With HSE06@PBE, we obtain for Cd2Be2Se3Te (space group P3m1) a calculated band gap of 2.03 eV.
Calculations on In2GaAl3N6 (space group P31m) (P31m order with 33% unlike pairs) with PET-MAD-S 1.6+D3(BJ) (machine-learned potential) yield an elastic stiffness c44 of 77.55 GPa, a maximum phonon frequency at Γ (simulation cell) of 825.0 cm⁻¹, an E_rel (reference: P31m ordering, 67% unlike pairs) of 13.97 meV per atom, a Poisson's ratio (Hill) of 0.284, a calculated Vickers hardness (empirical relation) of 14.16 GPa and a polycrystalline longitudinal sound velocity of 7.647 km/s.